Computed values

crystal, system, theory, remark, initial-state O 1s core-level binding energy shift relative to the O average in the defect-free film [eV], initial-state chemical shift of the O 1s XPS binding energy from the same atom's defect-free value [eV]
a-In-Ga-O (cation ratio In:Ga = 1:1), "O atom (bonded to 2 In and 1 Ga; 2.30 Å from the defect) at an O vacancy holding one H (charge -1; as H on metal; the missing O was bonded to 1 In and 3 Ga; nearest metals In at 1.5 Å, Ga at 1.7 Å, Ga at 2.1 Å, Ga at 2.7 Å and Ga at 3.0 Å)", DFT-r2SCAN, "not checked against measurements; a learned potential made the glass; metals trap two of the electrons, and in HSE06 such forms are almost never as stable as charge +1; includes a lasting rearrangement of the glass; without the cell's charged background, about 0.2 eV higher per unit of positive charge; with the core hole its sign may differ", -0.48, -0.29